Computed values

a-ZrO2-coated a-Al2O3, O atom (bonded to 2 Al at 1.80 to 2.07 Å and 1 Zr at 2.07 Å; 3.0 Å from the defect's centre; 0.9 Å into the amorphous Al2O3 from the interface) at interstitial H (charge -1; 3.1 Å into the amorphous Al2O3 from the interface) in a stack by PBEsol ΔSCF on HSE06 geometries (remark: atoms' shifts narrowly missed their lab check; one small model of the interface; includes a wider rearrangement of the stack) → O 1s core-level shift (CLS) referenced to the same atom in the defect-free cell -0.15 eV, initial-state component of the O 1s CLS vs. the same atom in the defect-free cell -0.12 eV, screening part of the defect-induced O 1s core-level shift (same atom, with vs. without the defect) -0.03 eV
single Sn adatom on a WS2 monolayer by GGA-PBEsol (remark: the same calculation in r2SCAN+rVV10 missed its lab check on barriers) → activation energy for adatom hopping along the easiest direction 0.233 eV
hexagonal La2O3 [P-3m1], point defect Pt_La, optimal growth conditions for doping, Pt at -0.49 eV and La at -7.53 eV on a chemical-potential scale where the pure elements are 0 by r2SCAN with HSE06 band edges (remark: not checked against measurements) → energy of formation for net charge +5 with the electron chemical potential at the VBM -3.17 eV, energy of formation for net charge +4 with the electron chemical potential at the VBM -2.62 eV, energy of formation for net charge +3 with the electron chemical potential at the VBM -1.75 eV, energy of formation for net charge +2 with the electron chemical potential at the VBM -1.07 eV, energy of formation for net charge +1 with the electron chemical potential at the VBM -0.04 eV, energy of formation for net charge 0 with the electron chemical potential at the VBM 1.87 eV
h-BN [P63/mmc], O on N's site next to a vacancy of B, at the measured lattice, charge 0, spin 1, about C2v symmetry by DD-PBE0 on HSE06 geometries → spin population summed over all B atoms 0.04 electrons, spin population summed over all N atoms 1.93 electrons, spin population summed over all O atoms 0.04 electrons
β-Ga2O3 [C2/m], point defect Mo_Ga, charge +1, spin 1, on the Ga site with 6 O at a mean 2.00 Å, about C1 symmetry, nucleus: Ga with 4 O at 1.83 to 1.85 Å, 3.38 Å from the atom with the most spin by r2SCAN on HSE06 geometries (remark: the isotropic part lacks core polarization; in a test radical the isotropic part was over 25% off the all-electron value) → isotropic hyperfine parameter a(⁶⁹Ga) 36.8 MHz, b(⁶⁹Ga) (axial hf term, A∥ = a + 2b) 1.55 MHz
α-cristobalite SiO2 cut along the (101) plane and hydroxylated to 4.9 Q³ Si–OH groups per nm², etch step (*O)3SiF + H2O(g) → (*O)2SiF(OH) + *OH (H2O breaking the Si-O back bond; biaxially strained by -4%), simulation box with 1.50 nm² in-plane area by r2SCAN+rVV10 → Δμz per cell (surface with adsorbed products − initial surface, z pointing out of the surface) -0.21 e Å
4H-SiC, complex formed by a vanadium substitutional on Si and C on the Si site, 4H polytype, charge 0, spin 1/2, on the quasi-cubic site of Si and the quasi-cubic site of Si, about C1 symmetry, nucleus: Si with 4 C at 1.87 to 1.89 Å, 3.14 Å from the atom with the most spin by PBEsol on HSE06 geometries → spin-up minus spin-down electron count in the atom's Voronoi cell 0.012 electrons
ZrSiO4 [I41/amd], (H_i + Al_Si) complex, charge -1, spin 1/2, about C1 symmetry, nucleus: O with 1 Si at 1.60 Å and 2 Zr at 2.19 to 2.20 Å, 2.19 Å from the atom with the most spin by HSE (remark: this charge is never the stable one) → isotropic ¹⁷O hyperfine constant A_iso 5.51 MHz, anisotropic ¹⁷O hyperfine coupling constant b (A∥ = a + 2b) -2.10 MHz, spin-up minus spin-down electron count in the atom's Voronoi cell 0.046 electrons, s-projected spin magnetization within the atom's PAW sphere -0.001 electrons, p-orbital spin population in the atom's PAW sphere 0.003 electrons
interstitial H in amorphous In2O3 (in cells of 150 atoms), q = +1, H attached to an O that binds In at 2.26 Å, 2.26 Å and 2.43 Å, with the second-nearest O 1.89 Å from H by r²SCAN (remark: a learned potential made the glass; this method's wavenumbers just missed their lab check) → O-H stretching frequency in the harmonic approximation 3305 cm-1, d_O-H 0.988 Å, net charge on H by Bader partitioning 0.61 e
chlorinated α-Al2O3(0001) with 5.1 terminal Cl and 5.1 bridging OH per nm², reaction O-H* + WF6 → O-WF5* + HF (first ligand exchange), simulation box cross-sectional area: 1.37 nm2 by HSE06-D3(BJ)//r2SCAN+rVV10 (remark: not checked against measurements; includes a rearrangement of the surface) → E_ads before reaction (negative = bound) -0.38 eV
InGaZnO4 (space group R3m) with 4% W substitution on the Zn sublattice (4.9×10²⁰ cm⁻³), Ga and Zn in separate layers, periodic neutral dopants, undoped r2SCAN lattice, site symmetry 3m, no SOC by LAK on r2SCAN geometries (remark: not checked against measurements) → EF − EC 1.091 eV
a-In–Ga–Zn–O with cation ratio In:Ga:Zn = 3:2:1, Ga atom (bonded to 5 O; 3.35 Å from the defect) at an O vacancy holding two H (charge 0; as two H on metals; the missing O was bonded to 2 In, 1 Ga and 1 Zn; nearest metals Zn at 1.7 Å, Ga at 2.0 Å, In at 2.8 Å, In at 2.8 Å and In at 3.2 Å) by LAK on r2SCAN geometries (remark: such values missed their lab check; a learned potential made the glass; includes a lasting rearrangement of the glass) → nuclear quadrupole coupling constant C_Q of ⁷¹Ga 15.7 MHz
atomic I adsorbed on Al/Cu-terminated θ-CuAl2(101) by rev-vdW-DF2 → vibrational zero-point energy change accompanying adsorption 0.01 eV, total net Bader charge summed over the adsorbate atoms -0.58 e, ΔWF on adsorption, 1.41 nm² per adsorbate 0.03 eV, ω_max of the adsorbate (harmonic) 117 cm-1
Cu [Fm-3m], antimony atoms randomly occupying copper lattice sites, N_defects/N_sites = 12.0/100, static ions, directional average by r2SCAN + Kubo-Greenwood on PBEsol geometries (remark: the lattice partly rebuilt itself on relaxing; a cell changed shape, which a film might not allow) → ρ0 46.1 μΩ cm, concentration-normalised residual resistivity of the defects 3.8 μΩ cm per % of sites
amorphous In-Ga-Zn oxide (In:Ga:Zn = 5:1:6), O atom (neighbours Zn at 1.95 Å (which has 4 O), Zn at 1.97 Å (4 O), Zn at 1.97 Å (4 O), Zn at 2.13 Å (4 O); 2.77 Å from the defect) at interstitial H (charge -1; as H on metal; nearest metals Zn at 1.7 Å, Zn at 1.8 Å, Zn at 2.9 Å, Zn at 2.9 Å and In at 3.1 Å) by r²SCAN (remark: such values missed their lab check; a learned potential made the glass; usually not the lowest form at this charge; the sign means little, as η is near 1) → C_Q(¹⁷O) -2.67 MHz, quadrupole asymmetry parameter η 0.91
near-interfacial V_Ge center in an Al2O3-on-Ge(001) stack, in Ge, 4.7 Å from interface 1 (upper Ge(001) face in contact with Al2O3), site coordinated by 4 Ge by HSE (remark: one site in one model; one charge is only metastable; not converged with the cell's size; this method missed its lab check) → unrelaxed charge transition level (+1 → 0, initial-state geometry) with respect to the valence band top of Ge -0.19 eV, E(q = 0, geometry of q = +1) − E(q = 0, relaxed geometry) 0.17 eV, ΔQ between the relaxed geometries of charge states +1 and 0 4.0 amu^½ Å